Q: What does optB88-vdW//rev-vdW-DF2 give for the reaction Ru(C2H5)* → Ru* + C2H5* on Ru(10-15) (remark: the same calculation in rev-vdW-DF2 missed its lab check)?
A: The activation barrier from the adsorbed reactant is 0.39 eV.

Task: estimate the optB88-vdW//rev-vdW-DF2 result for the reaction Mo((CH3)3CN)(N(CH3)2)* → Mo((CH3)3CN)* + N(CH3)2* on Mo(110) (remark: the same calculation in rev-vdW-DF2 missed its lab check).
Answer: activation barrier from the adsorbed reactant 0.70 eV

Task: estimate the optB88-vdW//rev-vdW-DF2 result for the surface reaction Rh(CH<sub>2</sub>CHCH<sub>2</sub>)<sub>3</sub>_ads → Rh(CH<sub>2</sub>CHCH<sub>2</sub>)<sub>2</sub>_ads + CH<sub>2</sub>CHCH<sub>2</sub>_ads on Rh(111) with a H precoverage of 12.7 × 10¹⁴ atoms/cm² (1.57 nm² cell) (remark: the same calculation in rev-vdW-DF2 missed its lab check on clean surfaces' barriers; DFT didn't follow the whole path).
Answer: activation barrier from the adsorbed reactant 0.19 eV